## cubic Laves phase TiCo₂, point defect Mo_Ti, site fraction 1/8
WC results
density of states N(E) averaged over approximately EF ± 0.4 eV: 1.428 states/eV per atom
largest local spin magnetic moment μ_spin: 0.003 μ_B

## TaMo (No. 65), point defect Nb_Mo, 25% Nb-doped
PBE results
density of states N(E) averaged over approximately EF ± 0.4 eV: 0.865 states/eV per atom

## Pt₃PdSi₄ (No. 11)
r2SCAN results
density of states N(E) averaged over approximately EF ± 0.4 eV: 0.234 states/eV per atom

## ruthenia (No. 136)
vdW-DF-cx results
density of states N(E) averaged over approximately EF ± 0.4 eV: 0.680 states/eV per atom